Simulation summary

r2SCAN predicts that tantalum trialuminide (#139) (D0₂₂ structure, equibiaxial tension in (100), normal direction relaxed) has a strain normal to the plane (at 0.8% biaxial strain) of -0.5 %, a strain normal to the plane (at 2% biaxial strain) of -1.2 %, a strain normal to the plane (at 4% biaxial strain) of -2.5 %, a strain normal to the plane (at 6% biaxial strain) of -3.8 % and a strain normal to the plane (at 8% biaxial strain) of -5.4 %.
r2SCAN predicts that ZnO (P63mc) (wurtzite structure, under a constant hydrostatic tension of 2 GPa, in shear on (0001) along [1-100], other stresses relaxed, stress and strain counted from the hydrostatic state) has a strain normal to the plane (at 21% shear strain) of 0.4 %, a strain normal to the plane (at 24.5% shear strain) of 0.4 %, a strain normal to the plane (at 28% shear strain) of 0.4 %, a strain normal to the plane (at 31.5% shear strain) of 0.4 %, a strain normal to the plane (at 33.3% shear strain) of 0.4 % and a strain normal to the plane (at 35% shear strain) of 0.3 %.